First-principles data

β-SiC, substitutional F on the C site, net charge +2, 1 unpaired e⁻, 1E20 defects/cc, free-carrier scattering omitted by HSE06 (partly with r²SCAN force constants) + T-matrix and Boltzmann transport (remark: the same calculation in r2SCAN missed its lab check on dopants that give free carriers; the defect's scattering is probably a little low; leaves out scattering by the defect's spin or reorientation; may not be converged in the phonon mesh; from a small supercell, whose images affect the defect strongly; rough, as an atom is too loosely held to be harmonic) -> lattice thermal conductivity at 300 K (with only the defect's force-constant change) 179 W/(m K)